formula, system, theory, remark, "apparent activation barrier, referenced to the gas-phase reactant [eV]"
(CH3)3CNH2(ads) → CH3C(CH2)(CH3)NH2(ads) + H(ads) on Mo(110) at an O precoverage of 10.7 nm⁻², slab area 1.12 × 10⁻¹⁴ cm² per cell, rev-vdW-DF2, "this method missed its lab check on clean surfaces' barriers; the layer has a lower arrangement that the search missed; the layer rearranges into a higher form than its reference, and a lower one may exist; any barrier to entering the layer is left out", -0.41